Calculated properties

[r²SCAN+SOC] ordered In0.25Ga0.5Al0.25Sb in #38, neutral Sb on the In site, relative to the pure elements, supercell of 32 atoms (remark: doubtful: it includes the strain energy of another functional's geometry): E_form = 2.0 eV
[DFT (r2SCAN)] BiSn3Cu2Au2 in #156, neutral Sn on the Au site (next to 3 Bi, 2 Cu and 3 Sn), relative to the pure elements, supercell of 32 atoms: E_form = 1.0 eV
[DFT (PBEsol)] Hf6NS in P-31c, neutral N vacancy, 32-atom cell, from the pure elements: E_form = 3.9 eV
[PET-MAD-S 1.6 (machine-learned potential)] Cu5Pt6As in #71, neutral Pt on the Cu site (site 1 of 3), relative to the pure elements, supercell of 36 atoms: E_form = 0.3 eV
[DFT (PBEsol)] AuNaSe2 in #14, neutral Au vacancy, relative to the pure elements, supercell of 32 atoms: E_form = 1.8 eV
[optPBE-vdW] ordered CoGa0.25Al0.75 in #47, neutral Co vacancy (next to 4 Al and 4 Ga), relative to the pure elements, supercell of 32 atoms: E_form = 0.6 eV
[DFT (r2SCAN)] Hf2TaNbC4 in R-3m, neutral Nb vacancy, 32-atom cell, from the pure elements: E_form = 6.7 eV
[hybrid DFT (HSE06)] CuNiTe in #216, neutral Te vacancy, relative to the pure elements, supercell of 24 atoms (remark: doubtful: it includes the strain energy of another functional's geometry): E_form = 3.5 eV
[BEEF-vdW] Al8NiY2 in #123, neutral Y vacancy, relative to the pure elements, supercell of 33 atoms (remark: doubtful: it includes the strain energy of another functional's geometry): E_form = 2.5 eV
[vdW-DF3-opt1] ordered GeS0.125Se0.75Te0.125 in #1, neutral interstitial Li atom, relative to the pure elements, supercell of 32 atoms (remark: doubtful: it includes the strain energy of another functional's geometry): E_form = 0.0 eV
[DFT (r2SCAN)] MoTaC2 in #174, neutral Mo vacancy (3-fold site), relative to the pure elements, supercell of 36 atoms: E_form = 4.0 eV
[MACE-MPA-0 (machine-learned potential)] NbHfN2 in #57, neutral N vacancy (next to 4 Hf and 2 Nb), relative to the pure elements, supercell of 32 atoms: E_form = 2.7 eV
[optB88-vdW] Ti2Pt2SSe7 in P3m1, neutral S-on-Se antisite (site 2 of 7), 36-atom cell, from the pure elements (remark: doubtful: it includes the strain energy of another functional's geometry): E_form = -0.5 eV
[r²SCAN+D3(BJ)-ATM] Pt4TiS10 in #164, neutral Pt vacancy (site 1 of 2), relative to the pure elements, supercell of 45 atoms: E_form = 5.3 eV
[DFT (PBEsol)] Zr4Mg2CN in #164, neutral N vacancy, relative to the pure elements, supercell of 32 atoms: E_form = 4.2 eV
[optB86b-vdW] Nb2ScBa3O9 in #164, neutral Ba vacancy (site 1 of 2), relative to the pure elements, supercell of 30 atoms (remark: doubtful: it includes the strain energy of another functional's geometry): E_form = 4.2 eV
[DFT (PBEsol)] Al3RhRu2 in #164, neutral Al vacancy (next to 2 Rh and 6 Ru), relative to the pure elements, supercell of 36 atoms: E_form = 4.6 eV
[r²SCAN+D3(BJ)] AlInMg in #107, neutral Al vacancy, relative to the pure elements, supercell of 27 atoms (remark: doubtful: it includes the strain energy of another functional's geometry): E_form = 0.1 eV
[MACE-MPA-0+D3(BJ) (machine-learned potential)] ordered Ga0.5Al0.5As0.75Sb0.25 in #156, neutral Sb on the As site (next to 1 Al and 3 Ga), relative to the pure elements, supercell of 32 atoms: E_form = 0.6 eV
[DFT (PBEsol)] CrLi5Cl8 in #65, neutral Cr on the Li site (site 2 of 2), relative to the pure elements, supercell of 28 atoms: E_form = 3.4 eV
[hybrid DFT (HSE06)] Y8InSn5 in I-4, neutral Y interstitial, 28-atom cell, from the pure elements (remark: doubtful: it includes the strain energy of another functional's geometry): E_form = 2.7 eV
[DFT (r2SCAN)] VIn2MgO6 in #146, neutral O vacancy (4-fold site), relative to the pure elements, supercell of 40 atoms (remark: doubtful: the cells may differ in a second way, such as a distortion that only some of them made, so their differences needn't come from the stated change): E_form = 3.7 eV
[DFT (r2SCAN)] AlCoMo3Nb3 in #146, neutral Co vacancy, relative to the pure elements, supercell of 32 atoms: E_form = 3.0 eV
[hybrid DFT (HSE06)] Bi3Sr2 in #52, neutral interstitial O atom, 40-atom simulation cell, Bi-rich chemical potentials (remark: doubtful: it includes the strain energy of another functional's geometry): E_form = -2.3 eV